First-principles data

monoclinic Cd2Pb4Te3Se3 (No. 5) by DFT-HSE06 (remark: doubtful: the cell and its end members may not have kept one structure) -> energy of mixing from Pb2CdSe3 and Pb2CdTe3 in the Immm structure 11.19 meV/atom